Calculated properties

Task: estimate the r2SCAN-D4/SMD//B3LYP-D4 result for F⁻-mediated splitting of Zr(OH)3-OZr(OH)3 (ZrO2 model cluster) at its Zr–O bond under aqueous conditions (2 extra explicit H2O, [etchant] = 1 M, incoming ligand coordinates to the metal first) (remark: this method missed its lab check; the change with temperature is unreliable; the metal has fewer neighbors than in many solids, so may react far more easily than its film; the metal may hold too few waters; ωB97M-V's barriers on metals are below measured ones; forms with a further bridge, which can be much lower, were left out).
Answer: log10 of the Eyring rate per bond in s⁻¹ (80 °C, 1 mol/L of etchant) 5.4

Q: What does ωB97M-V/C-PCM//B3LYP-D4 give for aqueous Si-Si bond cleavage of SiH2-Si by water with NH3 assisting, ten-atom silicon cage capped with H, edge site, as on the (100) face (cluster model) (3 extra explicit H2O, [etchant] = 1 M, direct route, no adduct) (remark: this method missed its lab check; the change with temperature is unreliable)?
A: The log10 of the Eyring rate per bond in s⁻¹ (80 °C, 1 mol/L of etchant) is -0.4.

Task: estimate the ωB97M-V/C-PCM//B3LYP-D4 result for the attack of two HF on the Si–O bond of Si(NH2)2(OH)–OSiH3 (SiON cluster model) in water (associative mechanism, 3 additional explicit waters, preformed etchant complex at 1 mol/L) (remark: this method missed its lab check; the change with temperature is unreliable; probably overstates the barrier, as another protonated group would leave first).
Answer: log10 of the Eyring rate per bond in s⁻¹ (80 °C, 1 mol/L of preassociated etchant) -0.3

Task: estimate the PBE0-D3(BJ)/SMD//B3LYP-D4 result for H3O⁺-assisted hydrolysis of Si(OSiH3)(OH)2–OSiH3 (a cluster mimicking SiO2) at the Si–O bond in water (plus 4 explicit H2O, etchant conc. 1 M, proceeding associatively) (remark: this method missed its lab check; the change with temperature is unreliable; probably too high, as the hydronium must stay beside the bond).
Answer: log10 of the Eyring rate per bond in s⁻¹ (80 °C, 1 mol/L of etchant) -1.0 and log10 of the Eyring rate per bond in s⁻¹ (160 °C, 1 mol/L of etchant) -0.2

Task: estimate the r2SCAN-D4/SMD//B3LYP-D4 result for the oxidation of the Si–H bond in the silicon cluster model Si(SiH3)F2–H by aqueous H2SO5 (nonconcerted oxidation, 3 additional explicit H₂O, 1 M preformed etchant complex) (remark: this method missed its lab check; the change with temperature is unreliable).
Answer: log10 of the Eyring rate per bond in s⁻¹ (80 °C, 1 mol/L of preassociated etchant) 3.3 and log10 of the Eyring rate per bond in s⁻¹ (130 °C, 1 mol/L of preassociated etchant) 3.3

Q: What does r2SCAN-D4/SMD//B3LYP-D4 give for the aqueous cleavage of the Ti-N bond of Ti(OOH)(OH)2-NHTi(OH)3 (a cluster model of titanium nitride in peroxide) by F⁻ (3 extra explicit H2O, [etchant] = 1 M, incoming ligand coordinates to the metal first) (remark: this method missed its lab check; the change with temperature is unreliable; the metal has fewer neighbors than in many solids, so may react far more easily than its film; the metal may hold too few waters; ωB97M-V's barriers on metals are below measured ones; forms with a further bridge, which can be much lower, were left out)?
A: The log10 of the Eyring rate per bond in s⁻¹ (80 °C, 1 mol/L of etchant) is 7.9.

Q: What does PBE0-D3(BJ)/SMD//B3LYP-D4 give for the Si-N cleavage reaction in silicon nitride wet etching by aqueous H2F3⁻ (model cluster SiH(OH)2-NHSiH3) (plus 3 explicit H2O, etchant conc. 1 M, proceeding associatively) (remark: this method missed its lab check; the change with temperature is unreliable; ωB97M-V's Si-N barriers are far below those from measured etch rates)?
A: The log10 of the Eyring rate per bond in s⁻¹ (80 °C, 1 mol/L of etchant) is 4.2.

Task: estimate the ωB97M-V/C-PCM//B3LYP-D4 result for cleavage of the Si-O bond of Si(CH3)2-O by H3PO4 in aqueous solution, ring Si(CH3)2O(SiH2O) (cluster model of a low-k organosilicate) (plus 3 explicit H2O, etchant conc. 1 M, proceeding associatively) (remark: this method missed its lab check; the change with temperature is unreliable).
Answer: log10 of the Eyring rate per bond in s⁻¹ (80 °C, 1 mol/L of etchant) 2.9 and log10 of the Eyring rate per bond in s⁻¹ (160 °C, 1 mol/L of etchant) 2.9

Task: estimate the PBE0-D3(BJ)/SMD//B3LYP-D4 result for hydrolysis of In(OH)2(H2O)–PH2 (a cluster mimicking InP) at the In–P bond promoted by NH3(aq) (hydrolysis reaction, 3 additional explicit waters, etchant concentration 1 mol/L) (remark: this method missed its lab check; the change with temperature is unreliable; the metal has fewer neighbors than in many solids, so may react far more easily than its film; the metal may hold too few waters; ωB97M-V's barriers on metals are below measured ones).
Answer: log10 of the Eyring rate per bond in s⁻¹ (80 °C, 1 mol/L of etchant) -1.2

Task: estimate the LC-ωPBE-D3(BJ)/SMD//B3LYP-D4 result for the aqueous cleavage of the Si-N bond of Si(CH3)(NH2)2-NHSiH3 (a cluster model of SiCN) by H2F3⁻ (3 further explicit waters, etchant at 1 mol/L, associative path) (remark: this method missed its lab check; the change with temperature is unreliable; probably overstates the barrier, as another protonated group would leave first; ωB97M-V's Si-N barriers are far below those from measured etch rates).
Answer: log10 of the Eyring rate per bond in s⁻¹ (80 °C, 1 mol/L of etchant) 7.0

Task: estimate the ωB97M-V/SMD//B3LYP-D4 result for the H3PO4-mediated splitting of the Zr–O bond in the Zr(OH)3-OSi(OH)3 cluster model of zirconium silicate in aqueous media (3 extra explicit H2O, [etchant] = 1 M, incoming ligand coordinates to the metal first) (remark: this method missed its lab check; the metal has fewer neighbors than in many solids, so may react far more easily than its film; the metal may hold too few waters; ωB97M-V's barriers on metals are below measured ones; forms with a further bridge, which can be much lower, were left out).
Answer: log10 of the Eyring rate per bond in s⁻¹ (25 °C, 1 mol/L of etchant) 4.5

Task: estimate the LC-ωPBE-D3(BJ)/SMD//B3LYP-D4 result for the aqueous oxidation of the Ge-Ge bond of Ge(OH)2-Ge on an edge of a ten-atom cage cut from germanium and capped with H, as on a (100) face (a cluster model of germanium) by HO2⁻ (stepwise oxidation mechanism, 3 additional explicit waters, etchant concentration 1 mol/L) (remark: this method missed its lab check; the change with temperature is unreliable; ωB97M-V's barriers for Ge and SiGe are far above those from measured etch rates).
Answer: log10 of the Eyring rate per bond in s⁻¹ (80 °C, 1 mol/L of etchant) -2.7

Q: What does DLPNO-CCSD(T)/CBS//B3LYP-D4 plus ωB97M-V/SMD solvation give for HF-mediated In–P bond scission in the InP model cluster In(OH)2(H2O)-PH2 in water (no additional explicit waters, 1 M etchant, path with the incoming group binding the metal first) (remark: this method missed its lab check; the change with temperature is unreliable; the metal has fewer neighbors than in many solids, so may react far more easily than its film; the metal may hold too few waters; ωB97M-V's barriers on metals are below measured ones)?
A: The log10 of the Eyring rate per bond in s⁻¹ (80 °C, 1 mol/L of etchant) is -4.0.

Q: What does PBE0-D3(BJ)/SMD//B3LYP-D4 give for the aqueous cleavage of the Ge-O bond of GeF3-OSiH3 (a cluster model of SiGe's oxide) by HF with H3O⁺ (3 further explicit waters, etchant at 1 mol/L, its parts already together, associative path) (remark: this method missed its lab check; the change with temperature is unreliable; the vibrations don't confirm a saddle)?
A: The log10 of the Eyring rate per bond in s⁻¹ (80 °C, 1 mol/L of preassociated etchant) is 6.2.

Task: estimate the LC-ωPBE-D3(BJ)/SMD//B3LYP-D4 result for the aqueous cleavage of the Ge-O bond of Ge(GeH3)(OH)2-OGeH3 (a cluster model of germanium's native oxide) by F⁻ (plus 3 explicit H2O, etchant conc. 1 M, proceeding associatively) (remark: this method missed its lab check; the change with temperature is unreliable).
Answer: log10 of the Eyring rate per bond in s⁻¹ (80 °C, 1 mol/L of etchant) -1.4

Task: estimate the r2SCAN-D4/SMD//B3LYP-D4 result for the Si–H bond-breaking reaction of Si(SiH3)3–H, a cluster model for Si, with F⁻(aq) (plus 4 explicit H2O, etchant conc. 1 M, proceeding associatively) (remark: this method missed its lab check; the change with temperature is unreliable).
Answer: log10 of the Eyring rate per bond in s⁻¹ (80 °C, 1 mol/L of etchant) -5.2